Na2CdSnS3Se (space group Cm) by GGA-PBEsol -> VRH shear modulus G 6.82 GPa, VRH Young's modulus 19.18 GPa, maximum phonon frequency at Γ (simulation cell) 334.1 cm^-1, νH 0.407, longitudinal sound velocity vl (polycrystalline) 3.549 km/s, vt (polycrystal) 1.407 km/s
tetragonal Ga₂Zr₃Sc (space group P-4m2, No. 115) by MACE-MPA-0 (machine-learned potential) -> VRH shear modulus G 27.84 GPa, VRH Young's modulus 74.74 GPa, elastic stiffness coefficient c11 99.01 GPa, elastic stiffness coefficient c12 86.75 GPa, elastic stiffness coefficient c13 49.80 GPa, elastic stiffness coefficient c33 141.7 GPa